Calculated properties

gaseous TeO2Br2, name: dibromodioxotellurium; ωB97M-V without VV10//ωB97X-D3(BJ); net dipole moment: 3.12 D
gaseous GeBr4, from the crystal with space group Pa-3, 8 formula units per primitive cell; rev-vdW-DF2; permanent electric dipole moment (μ): 0.00 D; lowest harmonic frequency: 70 cm-1; average Ge–Br bond length: 2.302 Å
gaseous MoI5; PBE0-D3(BJ); permanent electric dipole moment: 2.00 D; ε_HOMO: -6.62 eV; calculated E_LUMO − E_HOMO: 1.94 eV; zero-point energy (ZPE): 9.2 kJ/mol; standard entropy S° at 298 K: 482 J/(mol K); harmonic ν̃ of the most intense IR band: 240 cm-1
gaseous Cu(HCOO)(acac), acac: acetylacetonate; ωB97X-D3(BJ); net dipole moment: 3.38 D
gaseous In(MeCp), name: (methylcyclopentadienyl)indium; ωB97M-V without VV10//ωB97X-D3(BJ); net dipole moment: 0.66 D
gaseous Y(vinyl)3; PBE0-D3(BJ); permanent electric dipole moment: 0.13 D; ε_HOMO: -6.74 eV; calculated E_LUMO − E_HOMO: 5.49 eV; zero-point energy (ZPE): 316.2 kJ/mol; standard entropy S° at 298 K: 429 J/(mol K); harmonic ν̃ of the most intense IR band: 2838 cm-1
gaseous RuO2(SiH3O)2; ωB97X-D3(BJ); net dipole moment: 1.76 D
pair of neutral F and S atoms in vacuum, lowest state found, a positive value means S is the positive end of the dipole; scalar-relativistic r²SCAN; electric dipole moment at an internuclear distance of 0.8 Å: -3.89 D; electric dipole moment at an internuclear distance of 0.9 Å: -3.61 D; electric dipole moment at an internuclear distance of 1 Å: -3.08 D; electric dipole moment at an internuclear distance of 1.1 Å: -2.43 D; electric dipole moment at an internuclear distance of 1.2 Å: -1.74 D; electric dipole moment at an internuclear distance of 1.3 Å: -1.09 D
gaseous Al2(C7H16NO2)2(Me)4 (C7H16NO2 has SMILES COCCNCC(C)(C)[O-]), from the crystal with space group P-1, 2 formula units per primitive cell; rev-vdW-DF2; permanent electric dipole moment (μ): 0.09 D; average Al–O bond length: 1.917 Å; average Al–C bond length: 2.000 Å; average Al–N bond length: 2.227 Å
gaseous InCl2(dmae), name: dichloro(2-dimethylaminoethoxo)indium; ωB97M-V without VV10//ωB97X-D3(BJ); net dipole moment: 6.52 D
gaseous ZnMe(hmds), name: (bis(trimethylsilyl)amido)(methyl)zinc; ωB97M-V without VV10//ωB97X-D3(BJ); net dipole moment: 0.53 D
pair of neutral Ne and I atoms in vacuum, lowest state found, a positive value means I is the positive end of the dipole; scalar-relativistic r²SCAN; electric dipole moment at an internuclear distance of 1.8 Å: -2.42 D; electric dipole moment at an internuclear distance of 2 Å: -1.77 D; electric dipole moment at an internuclear distance of 2.2 Å: -1.22 D; electric dipole moment at an internuclear distance of 2.4 Å: -0.81 D; electric dipole moment at an internuclear distance of 2.6 Å: -0.53 D; electric dipole moment at an internuclear distance of 2.8 Å: -0.33 D
gaseous SnCl4(py), py: pyridine; PBE0-D3(BJ); permanent electric dipole moment: 8.61 D; ε_HOMO: -8.38 eV; calculated E_LUMO − E_HOMO: 5.93 eV; zero-point energy (ZPE): 252.9 kJ/mol; standard entropy S° at 298 K: 491 J/(mol K); harmonic ν̃ of the most intense IR band: 376 cm-1
pair of neutral O and Lu atoms in vacuum, lowest state found, a positive value means Lu is the positive end of the dipole; scalar-relativistic r²SCAN; electric dipole moment at an internuclear distance of 1.1 Å: -1.91 D; electric dipole moment at an internuclear distance of 1.2 Å: -0.84 D; electric dipole moment at an internuclear distance of 1.3 Å: 0.39 D; electric dipole moment at an internuclear distance of 1.4 Å: 1.63 D; electric dipole moment at an internuclear distance of 1.5 Å: 2.75 D
gaseous [W(OH)5]2; PBE0-D3(BJ) (remark: a ground state's spin is unsure); permanent electric dipole moment: 0.75 D; ε_HOMO: -5.59 eV; calculated E_LUMO − E_HOMO: 3.51 eV; zero-point energy (ZPE): 372.3 kJ/mol; standard entropy S° at 298 K: 581 J/(mol K); harmonic ν̃ of the most intense IR band: 610 cm-1
gaseous Zn(OEt)2; PBE0-D3(BJ); permanent electric dipole moment: 1.78 D; ε_HOMO: -7.35 eV; calculated E_LUMO − E_HOMO: 6.69 eV; zero-point energy (ZPE): 366.5 kJ/mol; standard entropy S° at 298 K: 418 J/(mol K); harmonic ν̃ of the most intense IR band: 1161 cm-1